DFT results

We ran RPBE ΔSCF on r2SCAN+rVV10 geometries on a surface Ta atom (bonded to H and 10 Ta, and to Br of the adsorbate; 0.1 Å above the adsorbate-free surface's top heavy atom) beside reacted HBr (split into Br (on Ta) and H (on Ta)) on bare Ta(110) (coverage 0.81 per nm²) (remark: other products may be lower) and found that its core-level Ta 4f7/2 binding energy (from the Fermi level, calibrated to one measured line) is 22.16 eV and its core-level Ta 4f7/2 binding-energy shift (relative to the substrate's own line) is 0.59 eV.
We ran r2SCAN ΔSCF on r2SCAN+rVV10 geometries on a surface Ta atom (bonded to H and 3 N, and to O of the adsorbate; level with the adsorbate-free surface's top heavy atom) beside reacted acetic acid (split into C2H3O (on Ta), O (on Ta) and H (on Ta)) on bare θ-TaN(0001), ending in Ta (at a coverage of 1.12/nm²) (remark: its lab check passed, but had no case like this; the surface is metastable, as it has a lower form; its calibration, in a metal, may not carry over; other products may be lower) and found that its core-level Ta 4f7/2 binding energy (from the Fermi level, calibrated to one measured line) is 23.14 eV.